First-principles data

We ran r2SCAN on a Zn atom (bonded to 5 O; 4.00 Å from the defect) at an O vacancy (charge 0; the missing O was bonded to 1 Ga and 2 Zn; nearest metals Zn at 1.3 Å, Ga at 1.6 Å, Zn at 2.2 Å, Zn at 3.4 Å and Ga at 3.4 Å) in amorphous Ga-Zn oxide (Ga:Zn = 1:2) (remark: such values missed their lab check; a learned potential made the glass) and found that its ⁶⁷Zn C_Q is -19.9 MHz and its asymmetry η_Q of the quadrupole coupling tensor is 0.87.

When a Zn atom (with a share of the trapped electrons; neighbours O at 1.91 and 1.97 Å; nearest metal Ga at 2.41 Å; 2.61 Å from the defect) at interstitial H (charge -1; as a hydroxyl; nearest metals Zn at 2.4 Å, Ga at 2.5 Å, Ga at 2.6 Å, Zn at 2.6 Å and Ga at 2.9 Å) in Ga-Zn-O in the amorphous phase (Ga:Zn at. ratio 1:1) is calculated with LAK on r2SCAN geometries (remark: such values missed their lab check; a learned potential made the glass; metals trap two of the electrons), the ⁶⁷Zn C_Q is 45.1 MHz and the asymmetry η_Q of the quadrupole coupling tensor is 0.40.

We ran r2SCAN on a Zn atom (bonded to 5 O at 2.03 to 2.43 Å) in amorphous In-Ga-Zn oxide (In:Ga:Zn = 1:1:2) (defect-free, quenched sample 8) (remark: such values missed their lab check; a learned potential made the glass) and found that its ⁶⁷Zn C_Q is 29.1 MHz and its asymmetry η_Q of the quadrupole coupling tensor is 0.18.

We ran LAK on r2SCAN geometries on a Zn atom (neighbours O at 1.99, 1.99, 2.01 and 2.48 Å; H at 1.71 Å; nearest metal Ga at 2.82 Å; 1.71 Å from the defect) at interstitial H (charge -1; as H on metal; nearest metals Zn at 1.7 Å, Ga at 1.7 Å, Zn at 2.5 Å, Ga at 2.9 Å and Ga at 3.1 Å) in Ga-Zn-O in the amorphous phase (Ga:Zn at. ratio 5:1) (remark: such values missed their lab check; a learned potential made the glass; usually not the lowest form at this charge) and found that its ⁶⁷Zn C_Q is 19.6 MHz and its asymmetry η_Q of the quadrupole coupling tensor is 0.53.

When a Zn atom (bonded to 4 O; 3.04 Å from the defect) at interstitial H (charge -1; as a hydroxyl; nearest metals Zn at 2.3 Å, Zn at 2.5 Å, Zn at 2.5 Å, Zn at 2.5 Å and In at 2.8 Å) in In-Zn-O in the amorphous phase (In:Zn at. ratio 1:5) is calculated with r2SCAN (remark: such values missed their lab check; a learned potential made the glass; it may ionize in a larger cell; metals trap two of the electrons, and in HSE06 such forms are almost never as stable as charge +1; includes a lasting rearrangement of the glass), the ⁶⁷Zn C_Q is 14.6 MHz and the asymmetry η_Q of the quadrupole coupling tensor is 0.46.

We ran r2SCAN on a Zn atom (bonded to 5 O at 2.03 to 2.24 Å) in amorphous indium gallium zinc oxide with an atomic ratio of In:Ga:Zn = 1:3:6 (defect-free, quenched sample 7) (remark: such values missed their lab check; a learned potential made the glass) and found that its ⁶⁷Zn C_Q is 17.6 MHz and its asymmetry η_Q of the quadrupole coupling tensor is 0.46.

We ran r2SCAN on a Zn atom (bonded to 4 O at 1.95 to 2.04 Å) in amorphous In-Zn oxide (In:Zn = 1:3) (defect-free, quenched sample 7) (remark: such values missed their lab check; a learned potential made the glass) and found that its ⁶⁷Zn C_Q is 17.7 MHz and its asymmetry η_Q of the quadrupole coupling tensor is 0.38.

We ran r2SCAN on a Zn atom (bonded to 4 O; 2.61 Å from the defect) at an O vacancy (charge 0; the missing O was bonded to 2 In and 1 Zn; nearest metals In at 1.9 Å, Zn at 2.3 Å, Zn at 2.6 Å, In at 2.7 Å and Zn at 3.2 Å) in amorphous indium gallium zinc oxide with an atomic ratio of In:Ga:Zn = 2:1:2 (remark: such values missed their lab check; a learned potential made the glass; it may ionize in a larger cell; the sign means little, as η is near 1) and found that its ⁶⁷Zn C_Q is -18.4 MHz and its asymmetry η_Q of the quadrupole coupling tensor is 0.94.

We ran LAK on r2SCAN geometries on a Zn atom (bonded to 4 O; 3.03 Å from the defect) at an O vacancy holding one H (charge -1; as H on metal; the missing O was bonded to 3 In and 1 Zn; nearest metals In at 2.1 Å, In at 2.1 Å, In at 2.4 Å, Zn at 2.4 Å and Zn at 3.0 Å) in amorphous InGaZnO4 (remark: such values missed their lab check; a learned potential made the glass; it may ionize in a larger cell; metals trap two of the electrons, and in HSE06 such forms are almost never as stable as charge +1) and found that its ⁶⁷Zn C_Q is -15.7 MHz.

We ran r2SCAN on a Zn atom (bonded to 5 O at 1.97 to 2.24 Å) in In-Zn-O in the amorphous phase (In:Zn at. ratio 2:1) (defect-free, quenched sample 7) (remark: such values missed their lab check; a learned potential made the glass) and found that its ⁶⁷Zn C_Q is -8.7 MHz and its asymmetry η_Q of the quadrupole coupling tensor is 0.14.

When a Zn atom (bonded to 4 O; 3.81 Å from the defect) at an O vacancy with one H 2.1 Å away (charge -1; as H on metal; the missing O was bonded to 1 Ga and 2 Zn; the metals nearest to the vacant site are Ga at 1.4 Å, Zn at 1.7 Å, Zn at 1.7 Å, Zn at 2.9 Å and Ga at 3.2 Å) in Ga-Zn-O in the amorphous phase (Ga:Zn at. ratio 1:5) is calculated with HSE06 on r2SCAN geometries (remark: such values missed their lab check; a learned potential made the glass; metals trap two of the electrons, and in HSE06 such forms are almost never as stable as charge +1), the ⁶⁷Zn C_Q is 21.6 MHz.

When a Zn atom (bonded to 5 O and 1 H; to 5 O without the defect; 1.91 Å from the defect) at interstitial H (charge -1; as H on metal; nearest metals Ga at 1.7 Å, Zn at 1.9 Å, Ga at 2.5 Å, Ga at 2.6 Å and Ga at 3.2 Å) in amorphous indium gallium zinc oxide with an atomic ratio of In:Ga:Zn = 1:4:1 is calculated with LAK on r2SCAN geometries (remark: such values missed their lab check; a learned potential made the glass; usually not the lowest form at this charge), the ⁶⁷Zn C_Q is 9.5 MHz.

We ran LAK on r2SCAN geometries on a Zn atom (bonded to 3 O; to 4 O without the defect; 3.68 Å from the defect) at interstitial H (charge -1; as a hydroxyl; nearest metals Ga at 2.5 Å, Zn at 2.5 Å, Zn at 2.5 Å, Ga at 3.0 Å and Ga at 3.0 Å) in Ga-Zn-O in the amorphous phase (Ga:Zn at. ratio 2:1) (remark: such values missed their lab check; a learned potential made the glass; metals trap two of the electrons; includes a lasting rearrangement of the glass) and found that its ⁶⁷Zn C_Q is 51.9 MHz.

When a Zn atom (bonded to 4 O at 1.93 to 2.01 Å) in In-Zn-O in the amorphous phase (In:Zn at. ratio 1:2) (defect-free, quenched sample 5) is calculated with HSE06 on r2SCAN geometries (remark: such values missed their lab check; a learned potential made the glass), the ⁶⁷Zn C_Q is -9.2 MHz.

When a Zn atom (bonded to 4 O at 1.91 to 2.02 Å) in amorphous indium gallium zinc oxide with an atomic ratio of In:Ga:Zn = 1:1:4 (defect-free, quenched sample 6) is calculated with r2SCAN (remark: such values missed their lab check; a learned potential made the glass; the sign means little, as η is near 1), the ⁶⁷Zn C_Q is -19.4 MHz and the asymmetry η_Q of the quadrupole coupling tensor is 0.91.

When a Zn atom (bonded to 4 O; 3.60 Å from the defect) at an O vacancy (charge 0; the missing O was bonded to 3 In; nearest metals In at 1.8 Å, In at 2.0 Å, In at 2.5 Å, Zn at 3.4 Å and Ga at 3.5 Å) in amorphous indium gallium zinc oxide with an atomic ratio of In:Ga:Zn = 2:3:1 is calculated with LAK on r2SCAN geometries (remark: such values missed their lab check; a learned potential made the glass), the ⁶⁷Zn C_Q is 17.7 MHz.